Calculated properties

compound; system; method; remark; uncorrected ΔEH vs. stoichiometric interface and H2 (0 K) [eV per H added]
short-circuited TiN(111)/ZrO2(001)/TiN(111) capacitor with a polar Pca2_1 film and Ti-terminated electrodes; 8 cation planes thick, rock-salt TiN strained to fit the film, abrupt single-domain model, polarization counted from cubic fluorite, with 1/2 H added for each outermost cation at its top interface, polarized toward the top interface; r2SCAN+rVV10; "not checked against measurements; includes any change in the interface's reconstruction"; -0.93